{"formula": "t-PbTiO₃(001) (space group P4mm) between Ru-terminated RuAl(001) electrodes in short circuit", "case": "17-cation-layer film, TiO₂ termination, CsCl-structured RuAl strained to the film lattice, abrupt monodomain model", "xc": "TASK on r2SCAN+rVV10 geometries", "remark": "not checked against measurements; the electrode is strained by up to 8.0%; carriers spilled into the film in r2SCAN+rVV10, so barriers and fields reflect a pinned band edge, not the interface", "out-of-plane internal field E_int in the film (positive if parallel to the polarization) [MV/cm]": -3.5}
{"formula": "a shorted capacitor of polar (Pca21) Hf0.5Zr0.5O2 (001) between Zr(0001) electrodes", "case": "8 cation planes thick, ordered alloy, hcp Zr strained to fit the film, abrupt single-domain model, polarization counted from cubic fluorite", "xc": "LDA on r2SCAN+rVV10 geometries", "remark": "not checked against measurements; the electrode is strained by up to 6.6%; an electrode reconstructed", "out-of-plane internal field E_int in the film (positive if parallel to the polarization) [MV/cm]": 2.5}
{"formula": "orthorhombic (Pca2_1) Hf₀.₅Zr₀.₅O₂(111) ferroelectric capacitor with Ru(0001) electrodes at zero bias", "case": "10-cation-layer ordered-alloy film, hcp Ru coherently strained to it, single domain, atomically abrupt interfaces, cubic fluorite as the polarization reference", "xc": "LDA on r2SCAN+rVV10 geometries", "remark": "not checked against measurements", "out-of-plane internal field E_int in the film (positive if parallel to the polarization) [MV/cm]": 0.8}
{"formula": "MFM capacitor at V = 0 (film: Pca21 Hf₀.₅Zr₀.₅O₂ (001), both electrodes: NbN (111) with Nb termination)", "case": "8-cation-layer ordered-alloy film, NaCl-type NbN coherently strained to it, single domain, atomically abrupt interfaces, cubic fluorite as the polarization reference", "xc": "PBEsol on r2SCAN+rVV10 geometries", "remark": "not checked against measurements; an electrode reconstructed; a band edge may be pinned at the Fermi level", "out-of-plane internal field E_int in the film (positive if parallel to the polarization) [MV/cm]": -2.8}
{"formula": "CoAl(110)/Pca2_1-Hf₀.₅Zr₀.₅O₂(001)/CoAl(110) heterostructure under short-circuit boundary conditions", "case": "8 cation layers, ordered cation arrangement, CsCl-type CoAl pseudomorphic to the film, single ferroelectric domain, abrupt junctions, P relative to centrosymmetric cubic fluorite", "xc": "PBEsol on r2SCAN+rVV10 geometries", "remark": "not checked against measurements; the electrode is strained by up to 6.9%; sensitive to spin", "out-of-plane internal field E_int in the film (positive if parallel to the polarization) [MV/cm]": 4.2}
{"formula": "short-circuited LaNiO₃(001)/HfO₂(001)/LaNiO₃(001) capacitor with a polar Pca2_1 film and NiO₂-terminated electrodes", "case": "8 cation planes thick, cubic perovskite LaNiO3 strained to fit the film, abrupt single-domain model, polarization counted from cubic fluorite", "xc": "r2SCAN+rVV10", "remark": "not checked against measurements; the electrode is strained by up to 6.6%; an electrode reconstructed; a band edge is near the Fermi level in r2SCAN+rVV10, so carriers may spill into the film", "out-of-plane internal field E_int in the film (positive if parallel to the polarization) [MV/cm]": -2.1}
{"formula": "MFM capacitor at V = 0 (film: Pca21 Hf₀.₅Zr₀.₅O₂ (001), both electrodes: TiN (111) with Ti termination)", "case": "8 cation planes thick, ordered alloy, at +2% biaxial strain, rock-salt TiN strained to fit the film, abrupt single-domain model, polarization counted from cubic fluorite", "xc": "TASK on r2SCAN+rVV10 geometries", "remark": "not checked against measurements; a band edge is near the Fermi level in r2SCAN+rVV10, so carriers may spill into the film", "out-of-plane internal field E_int in the film (positive if parallel to the polarization) [MV/cm]": -4.5}
{"formula": "t-KNbO₃(001) (space group P4mm) between Ir-terminated IrAl(001) electrodes in short circuit", "case": "17-cation-layer film, NbO₂ termination, CsCl-structured IrAl strained to the film lattice, abrupt monodomain model", "xc": "r2SCAN+rVV10", "remark": "not checked against measurements; the electrode is strained by up to 6.1%; sensitive to the k-mesh; carriers spilled into the film in r2SCAN+rVV10, so barriers and fields reflect a pinned band edge, not the interface", "out-of-plane internal field E_int in the film (positive if parallel to the polarization) [MV/cm]": -2.0}
{"formula": "a shorted capacitor of wurtzite Al0.75Sc0.25N (0001) between Ta-ended TaN(111) electrodes", "case": "8 cation planes thick, ordered alloy with zigzag chains of the rarer cation, rock-salt TaN strained to fit the film, abrupt single-domain model", "xc": "r2SCAN+rVV10", "remark": "not checked against measurements; an electrode reconstructed", "out-of-plane internal field E_int in the film (positive if parallel to the polarization) [MV/cm]": 1.4}
{"formula": "slab of Pca2_1 Hf₀.₅Zr₀.₅O₂(001) in contact on both sides with the (001) surface of short-circuited nickel electrodes", "case": "idealized single-domain stack with sharp interfaces, ordered alloy film of 8 cation planes, its in-plane lattice imposed on cubic close-packed Ni, polarization taken as the change from cubic fluorite", "xc": "r2SCAN+rVV10", "remark": "not checked against measurements", "out-of-plane internal field E_int in the film (positive if parallel to the polarization) [MV/cm]": 0.9}
{"formula": "tetragonal (P4mm) BaTiO₃(001) sandwiched between short-circuited Pd(001) electrodes", "case": "monodomain ferroelectric of 16 cation planes, TiO₂ facing the bottom electrode and BaO the top, fcc Pd epitaxially strained to it, atomically sharp interfaces, up-polarized after the down state reversed spontaneously", "xc": "TASK on r2SCAN+rVV10 geometries", "remark": "not checked against measurements", "out-of-plane internal field E_int in the film (positive if parallel to the polarization) [MV/cm]": 0.3}
{"formula": "MFM capacitor at V = 0 (film: Pca21 ZrO₂ (001), both electrodes: TaN (111) with Ta termination)", "case": "8 cation layers thick, TaN (NaCl structure) strained to the film's in-plane lattice, single-domain state, abrupt interfaces, polarization zero at cubic fluorite", "xc": "r2SCAN+rVV10", "remark": "not checked against measurements; an electrode reconstructed", "out-of-plane internal field E_int in the film (positive if parallel to the polarization) [MV/cm]": 3.3}
{"formula": "a shorted capacitor of tetragonal (P42/nmc) HfO2 (100) between Mo(110) electrodes", "case": "8 cation planes thick, clamped to the polar phase's lattice, pseudocubic indices, fourfold axis in the plane along the polar phase's long axis, bcc Mo strained to fit the film, abrupt single-domain model", "xc": "PBEsol on r2SCAN+rVV10 geometries", "remark": "not checked against measurements", "magnitude of the out-of-plane electric field in the film [MV/cm]": 0.1}
{"formula": "shorted MIM capacitor with a wurtzite Al₀.₆₇Sc₀.₃₃N(0001) dielectric and Pt(111) electrodes", "case": "8 cation planes thick, ordered alloy with zigzag chains of the rarer cation, fcc Pt strained to fit the film, abrupt single-domain model, with 1/3 N removed and 1/3 O added for each outermost cation at its top interface, polarized away from the top interface", "xc": "PBEsol on r2SCAN+rVV10 geometries", "remark": "not checked against measurements", "out-of-plane internal field E_int in the film (positive if parallel to the polarization) [MV/cm]": 0.9}
{"formula": "tetragonal (P4mm) KNbO₃(001) sandwiched between short-circuited Ag(001) electrodes", "case": "16 cation planes thick, ending in NbO2 below and KO above, fcc Ag strained to fit the film, abrupt single-domain model, polarized toward the top interface", "xc": "TASK on r2SCAN+rVV10 geometries", "remark": "not checked against measurements; sensitive to the k-mesh; carriers spilled into the film in r2SCAN+rVV10, so barriers and fields reflect a pinned band edge, not the interface", "out-of-plane internal field E_int in the film (positive if parallel to the polarization) [MV/cm]": 4.5}
{"formula": "slab of Pca2_1 Hf₀.₅Zr₀.₅O₂(111) in contact on both sides with the (111) surface of short-circuited iridium electrodes", "case": "idealized single-domain stack with sharp interfaces, ordered alloy film of 6 cation planes, its in-plane lattice imposed on cubic close-packed Ir, polarization taken as the change from cubic fluorite", "xc": "RPBE on r2SCAN+rVV10 geometries", "remark": "not checked against measurements", "out-of-plane internal field E_int in the film (positive if parallel to the polarization) [MV/cm]": 0.9}
{"formula": "shorted MIM capacitor with a wurtzite Al₀.₆₇Sc₀.₃₃N(0001) dielectric and Al(111) electrodes", "case": "8 cation planes thick, ordered alloy with zigzag chains of the rarer cation, fcc Al strained to fit the film, abrupt single-domain model, with 2/3 N added for each outermost cation at its top interface, polarized away from the top interface", "xc": "LDA on r2SCAN+rVV10 geometries", "remark": "not checked against measurements; an electrode reconstructed", "out-of-plane internal field E_int in the film (positive if parallel to the polarization) [MV/cm]": 0.4}
{"formula": "slab of Pca2_1 HfO₂(111) in contact on both sides with the (111) surface of short-circuited platinum electrodes", "case": "monodomain ferroelectric 6 cation layers thick, fcc Pt strained to be commensurate with it, sharp interfaces, zero of polarization at cubic fluorite", "xc": "PBEsol on r2SCAN+rVV10 geometries", "remark": "not checked against measurements; an electrode reconstructed", "out-of-plane internal field E_int in the film (positive if parallel to the polarization) [MV/cm]": 0.7}
{"formula": "t-PbTiO₃(001) (space group P4mm) between Ni-terminated NiAl(001) electrodes in short circuit", "case": "17-cation-layer film, PbO termination, CsCl-structured NiAl strained to the film lattice, abrupt monodomain model", "xc": "LDA on r2SCAN+rVV10 geometries", "remark": "not checked against measurements; a band edge may be pinned at the Fermi level", "out-of-plane internal field E_int in the film (positive if parallel to the polarization) [MV/cm]": -2.0}
{"formula": "orthorhombic (Pca2_1) Hf₀.₅Zr₀.₅O₂(001) ferroelectric capacitor with W(110) electrodes at zero bias", "case": "8 cation planes thick, ordered alloy, bcc W strained to fit the film, abrupt single-domain model, polarization counted from cubic fluorite, with 1 O added for each outermost cation at its top interface, polarized away from the top interface", "xc": "RPBE on r2SCAN+rVV10 geometries", "remark": "not checked against measurements", "out-of-plane internal field E_int in the film (positive if parallel to the polarization) [MV/cm]": -0.9}
{"formula": "a shorted capacitor of polar (Pca21) Hf0.5Zr0.5O2 (111) between Pd(111) electrodes", "case": "6 cation planes thick, ordered alloy, fcc Pd strained to fit the film, abrupt single-domain model, polarization counted from cubic fluorite", "xc": "LDA on r2SCAN+rVV10 geometries", "remark": "not checked against measurements", "out-of-plane internal field E_int in the film (positive if parallel to the polarization) [MV/cm]": -1.1}
{"formula": "t-KNbO₃(001) (space group P4mm) between Ni-terminated NiAl(001) electrodes in short circuit", "case": "17-cation-layer film, NbO₂ termination, CsCl-structured NiAl strained to the film lattice, abrupt monodomain model", "xc": "PBEsol on r2SCAN+rVV10 geometries", "remark": "not checked against measurements; sensitive to the k-mesh; carriers spilled into the film in r2SCAN+rVV10, so barriers and fields reflect a pinned band edge, not the interface", "out-of-plane internal field E_int in the film (positive if parallel to the polarization) [MV/cm]": -1.1}
{"formula": "wurtzite-phase Al₀.₆₇Sc₀.₃₃N (0001) layer between two grounded Ti-terminated TiN (111) contacts", "case": "8-cation-layer film, minority cations ordered in zigzag chains, NaCl-type TiN electrodes strained to the film's lattice, monodomain, sharp interfaces", "xc": "TASK on r2SCAN+rVV10 geometries", "remark": "not checked against measurements; the electrode is strained by up to 5.6%", "out-of-plane internal field E_int in the film (positive if parallel to the polarization) [MV/cm]": 6.4}
{"formula": "shorted MIM capacitor with a wurtzite AlN(0001) dielectric and Pd(111) electrodes", "case": "film thickness 8 cation planes, face-centered cubic palladium strained in-plane to match the film, atomically sharp interfaces, single-domain state", "xc": "self-consistent HSE06 on r2SCAN+rVV10 geometries", "remark": "not checked against measurements; a hybrid is unreliable in the metal", "out-of-plane internal field E_int in the film (positive if parallel to the polarization) [MV/cm]": -2.5}
{"formula": "WZ GaN(0001) between (0001)-oriented zirconium plates with no voltage across them", "case": "8 cation planes thick, hcp Zr strained to fit the film, single domain", "xc": "PBEsol on r2SCAN+rVV10 geometries", "remark": "not checked against measurements; an electrode reconstructed; an interface reacted", "out-of-plane internal field E_int in the film (positive if parallel to the polarization) [MV/cm]": 6.5}
{"formula": "wurtzite-phase Al₀.₇₅Y₀.₂₅N (0001) layer between two grounded Si-terminated NiSi₂ (111) contacts", "case": "8 cation planes thick, ordered alloy with zigzag chains of the rarer cation, fluorite-type NiSi2 strained to fit the film, abrupt single-domain model", "xc": "RPBE on r2SCAN+rVV10 geometries", "remark": "not checked against measurements", "out-of-plane internal field E_int in the film (positive if parallel to the polarization) [MV/cm]": -1.8}
{"formula": "shorted MIM capacitor with a wurtzite AlN(0001) dielectric and Mo(110) electrodes", "case": "film: 8 cation layers, single domain, electrodes: BCC Mo strained to film, interfaces: abrupt", "xc": "RPBE on r2SCAN+rVV10 geometries", "remark": "not checked against measurements", "out-of-plane internal field E_int in the film (positive if parallel to the polarization) [MV/cm]": 3.5}
{"formula": "a shorted capacitor of tetragonal (P4mm) BaTiO3 (001) between RuO2-ended SrRuO3(001) electrodes", "case": "21 cation planes thick, ending in BaO, cubic perovskite SrRuO3 strained to fit the film, abrupt single-domain model", "xc": "TASK on r2SCAN+rVV10 geometries", "remark": "not checked against measurements; sensitive to spin; a band edge is near the Fermi level in r2SCAN+rVV10, so carriers may spill into the film", "out-of-plane internal field E_int in the film (positive if parallel to the polarization) [MV/cm]": -2.3}
{"formula": "orthorhombic (Pca2_1) Hf₀.₅Zr₀.₅O₂(001) ferroelectric capacitor with Mo(110) electrodes at zero bias", "case": "t = 8 cation layers, ordered alloy, εxx = εyy = -1%, bcc Mo strained to film, monodomain, abrupt interfaces, P = 0 for cubic fluorite", "xc": "LDA on r2SCAN+rVV10 geometries", "remark": "not checked against measurements", "out-of-plane internal field E_int in the film (positive if parallel to the polarization) [MV/cm]": 0.0}
{"formula": "NiAl(110)/w-GaN(0001)/NiAl(110) heterostructure under short-circuit boundary conditions", "case": "8-cation-layer film, NiAl electrodes (CsCl structure) strained to the film's lattice, monodomain, sharp interfaces", "xc": "PBEsol on r2SCAN+rVV10 geometries", "remark": "not checked against measurements; a band edge is near the Fermi level in r2SCAN+rVV10, so carriers may spill into the film", "out-of-plane internal field E_int in the film (positive if parallel to the polarization) [MV/cm]": 4.2}
{"formula": "tetragonal (P4mm) PbTiO₃(001) sandwiched between short-circuited Rh(001) electrodes", "case": "17 cation planes thick, ending in PbO, fcc Rh strained to fit the film, abrupt single-domain model", "xc": "PBEsol on r2SCAN+rVV10 geometries", "remark": "not checked against measurements", "out-of-plane internal field E_int in the film (positive if parallel to the polarization) [MV/cm]": -0.6}
{"formula": "shorted capacitor of polar (Pca21) Hf0.5Zr0.5O2 (001) on W(110) and under Mo(110)", "case": "8 cation planes thick, ordered alloy, bcc W and bcc Mo strained to fit the film, abrupt single-domain model, polarization counted from cubic fluorite, polarized away from the top interface", "xc": "LDA on r2SCAN+rVV10 geometries", "remark": "not checked against measurements; sensitive to the k-mesh", "out-of-plane internal field E_int in the film (positive if parallel to the polarization) [MV/cm]": 1.1}